First-principles data

2H-NbS2, under uniaxial strain of +1% in the [11-20] direction by rev-vdW-DF2 => density of states N(E) averaged over approximately EF ± 0.2 eV 0.912 states/eV per atom, strain energy per atom 0.865 meV per atom, uniaxial stress (+ tensile, − compressive) 1.544 GPa
NiPd2Fe (P4/mmm), +2% biaxial strain in the (001) plane, other dimensions held by HSE03 => density of states N(E) averaged over approximately EF ± 0.2 eV 0.542 states/eV per atom, spin polarization around the Fermi energy -58.20 %, maximum local spin moment 3.702 μB